Calculated properties

formula  space group  case  functional  remark  result  measured
Mg2Ge4Te2SSe3  Cm, No. 8  -  r2SCANh+SOC  doubtful: it includes the strain energy of another functional's geometry  enthalpy of mixing ΔH_mix from the Cm end members Mg2Ge4S3Se3 and Mg2Ge4Te3Se3 -13.01 meV atom⁻¹  -
InAlGa2As3Sb  Cm, No. 8  -1% biaxial strain in the (100) plane  r²SCAN  -  lowest ω_opt(Γ) (< 0 if imaginary) 65.50 1/cm  -
RhCdTlBr6  P312, No. 149  -  GGA-PBEsol  -  volume per atom 31.3 Å³ per atom  -
Zn3Cd2STe4  R3m, No. 160  -  LDA  -  volume per atom 28.3 Å³ per atom  -
Ti3C2N  Immm  -  PBEsol+DMFT  -  largest screened d-shell local moment in the paramagnetic phase 0.061 Bohr magnetons; maximum short-time (τ = 0) d-shell moment 1.479 Bohr magnetons; effective mass enhancement 1.100  -
MnIr3  Pm-3m  -  HSE  -  magnetization M 0.75 μB per atom  -
ordered Mg0.75Cd0.25S  R-3m, No. 166  on the lattice of Mg3ZnS4  GGA-PBEsol  -  lowest ω_opt(Γ) (< 0 if imaginary) 92.72 1/cm; mean high-frequency relative permittivity 6.271; direction-averaged n(0) 2.504; double refraction (n_e − n_o) -0.005  -
Sr2GeO4  I4/mmm  -  vdW-DF3-opt2  -  calculated energy band gap 2.81 eV  -
rock-salt YN  Fm-3m  +3% uniaxial strain along [001]  r²SCAN  -  energy relative to the unstrained structure 10.91 meV atom⁻¹; axial stress under uniaxial loading (tensile positive) 7.532 GPa  -
Cd2Pb4Se5Te  P-3m1, No. 164  -0.75% biaxial strain in the (0001) plane  HSE  -  calculated energy band gap 0.72 eV  -
Cu3Mg2As  R-3m, No. 166  -  MACE-MPA-0 (machine-learned potential)  -  volume per atom 15.5 Å³ per atom  -
GdPdZn2Al  Imm2  -  r²SCAN  -  volume per atom 18.4 Å³ per atom  -
TlKSeS  Ima2, No. 46  +2.25% uniaxial strain along [010]  GGA-PBEsol  doubtful  static ε_r 12.7  -
RhPt3  Pm-3m, No. 221  at 2 GPa  SCAN  doubtful  mean carrier speed at the Fermi energy 3.493 10⁵ m/s  -
BaCuSi2  R-3m  -  HSE  -  D(E) averaged from about 0.2 eV below to about 0.2 eV above E_F 0.305 states/eV per atom  -
Cd2HgTe3  P3m1  -  sX-LDA  -  calculated lowest direct band-gap energy E_dir 0.573 eV  -
V2SSe2Te  P3m1, No. 156  -  LDA  doubtful  E_form -0.69 eV per atom  -
HfO2  Pca21  -  CAM-B3LYP  -  calculated energy band gap 9.27 eV  HfO2 (monoclinic, P21/c): band gap = 5.8 eV
PbHgS2  P-3m1  -  GGA-PBEsol  -  volume per atom 23.3 Å³ per atom  -
Co3ScB2  P6/mmm, No. 191  +2% uniaxial strain along [11-20]  HSE  -  lowest ω_opt(Γ) (< 0 if imaginary) 143.9 1/cm  -
Zn2Fe2Ge  P-3m1, No. 164  -  HSEsol  -  D(E) averaged from about 0.2 eV below to about 0.2 eV above E_F 0.244 states/eV per atom; spin polarization near E_F -23.51 %; maximum local spin moment 2.863 Bohr magnetons  -
cubic ZrBaO3  Pm-3m, No. 221  -  G0W0+BSE  -  binding energy of the lowest zero-momentum exciton 0.507 eV; n_BSE(589 nm) 2.111  -
Au2LiNaF8  C2/m, No. 12  +1.2% biaxial strain in the (001) plane  GGA-PBEsol  -  lowest ω_opt(Γ) (< 0 if imaginary) -63.73 1/cm  -
GaCoMn2  F-43m, No. 216  +2.4% biaxial strain in the (111) plane  GGA-PBEsol  doubtful  volume per atom 11.8 Å³ per atom  -